{"formula": "hexagonal gallium nitride", "case": "defect pair of an arsenic dopant on a nitrogen site and a calcium dopant on a gallium site, charge +2, spin 1/2, about C1 symmetry, nucleus: Ga with 3 N at 1.90 to 1.94 Å and 1 As at 2.38 Å, 2.38 Å from the atom with the most spin", "xc": "r2SCAN on HSE06 geometries", "quadrupole coupling eQVzz/h of ⁶⁹Ga [MHz]": 31.1, "net spin on the atom (in its Voronoi cell) [electrons]": 0.039}